Computed values

Sb2InSn (P4/mmm, no. 123) by r2SCAN+D3(BJ) → V/N 28.0 Å3/atom
Au2GeO3 (Cc, no. 9) by r2SCAN meta-GGA (remark: doubtful) → harmonic mean of the directional hole effective masses 2.248 m_0
scandium(III) telluride (Sc2Te3) (Fddd, no. 70), P = 1 GPa by HSE06 hybrid DFT → computed band-gap energy 0.55 eV
C16H10HgN4O2 (P-1) by HSE06+D3(BJ) → computed minimum vertical band gap 2.751 eV
Ge2AlTaO6 (R-3, no. 148), 100% unlike-species pairs, R-3 ordering by r2SCAN+rVV10 (remark: doubtful: it includes the strain energy of another functional's geometry) → formation energy per atom -2.40 eV per atom
Ni5Ge (Cmmm, no. 65) by PET-OMat-S (machine-learned potential) (remark: without LO-TO splitting) → highest Γ-point phonon frequency 282 cm⁻¹
Ti6Y2N (P-3m1), at 3 GPa by DFT-LDA → density of states within about 0.2 eV of the Fermi energy 1.169 states/eV per atom
Zr2Ir2GaAl (P-6m2, no. 187) by r2SCAN meta-GGA (remark: doubtful) → unit-cell edge length c 6.158 angstrom
Mn3Cd11 (C2/m) by GGA-PBEsol → formation energy per atom 0.20 eV per atom
indium selenide chloride (InSeCl) (P3m1, no. 156) by WC (remark: doubtful) → harmonic mean of the directional hole effective masses 0.462 m_0
TbYIn2Al4 (P4/mmm, no. 123) by GGA-PBEsol → wavenumber of the lowest-lying optical phonon at the Brillouin zone centre (negative if imaginary) 86.28 cm⁻¹
BaSrTi2O6 (Cm) by rigid-ion Morse (force field) (remark: doubtful) → V/N 12.4 Å3/atom
Pt3Ir2CuAl6 (Cmmm, no. 65) by AM05 (remark: doubtful: it includes the strain energy of another functional's geometry) → formation energy per atom -0.82 eV per atom
Sc6Ru3Pd2 (Immm, no. 71) by SevenNet-l3i5 (machine-learned potential) → wavenumber of the lowest-lying optical phonon at the Brillouin zone centre (negative if imaginary) 66.02 cm⁻¹
MoSbF6 (P3) by HSE06 hybrid DFT (remark: not the ground state) → net magnetization 0.38 Bohr magnetons per atom
B2 CoFe, +4.5% equibiaxial strain in (110) by GGA-PBEsol → local orbital moment on the most magnetic species 0.057 μB, E_strained − E_unstrained 49.05 meV per atom, half-trace of the in-plane stress tensor (compression negative) 14.59 GPa
Cd7S5SeTe (R3m, no. 160) by GGA-PBEsol → computed band-gap energy 0.00 eV
GdCoPbSi2 (Aem2, no. 39), P = 2.5 GPa by HSE06 hybrid DFT → V/N 18.3 Å3/atom
TiWMoCo (Imm2, no. 44) by PBEsol+SOC → net magnetization 0.32 Bohr magnetons per atom
BaCd4GeSi2 (P4/mmm, no. 123) by BEEF-vdW → V/N 24.8 Å3/atom
Sn3SeTe2 (Immm) by PET-OMAD-S (machine-learned potential) → formation energy per atom -0.34 eV per atom
V3PtN (Pm-3m, no. 221) by MACE-MPA-0 (machine-learned potential) (remark: without LO-TO splitting) → highest Γ-point phonon frequency 498 cm⁻¹
Y3Ni2Ag3 (P-62m, no. 189) by r2SCAN meta-GGA → a-axis lattice constant 7.184 angstrom, unit-cell edge length c 3.635 angstrom, crystal density 7.233 g cm⁻³, mean distance to the closest neighbouring atom 2.825 angstrom
Ta3W2CN4 (P3m1) by GGA-PBEsol → density of states within about 0.2 eV of the Fermi energy 0.232 states/eV per atom, Hill shear modulus 238.1 GPa, E_Hill 589.8 GPa, C11 677.9 GPa, C12 202.2 GPa, C13 203.3 GPa
NaIn4I5 (R-3m, no. 166) by GGA-PBEsol → formation energy per atom -0.71 eV per atom
Mn2Co3Ge (P-3m1, no. 164), P = 6 GPa by HSE06 hybrid DFT (remark: doubtful: the cell isn't fully relaxed) → computed band-gap energy 0.00 eV
MnPdSeS3 (Cm, no. 8), +0.8% [010] uniaxial strain by PBEsol+DMFT → largest long-lived d-shell local moment in the paramagnetic state 3.221 μB, largest equal-time local magnetic moment of any d shell 3.454 μB
TaNb2TiCo8 (P3m1) by GGA-PBEsol → bulk modulus B 246 GPa
NaLiLuSbS4 (P2/m, no. 10) by vdW-DF-C09 → computed band-gap energy 1.51 eV
Ir7Hg (Fm-3m) by PET-OMAD-S (machine-learned potential) → wavenumber of the lowest-lying optical phonon at the Brillouin zone centre (negative if imaginary) 74.53 cm⁻¹
Ti5Rh (C2/m, no. 12) by r2SCAN meta-GGA → average first-shell bond length around the Ti site 2.938 angstrom
TaWSSe3 (P-3m1, no. 164) by rVV10 → C33 57.81 GPa, C44 9.46 GPa, ν (Hill average) 0.274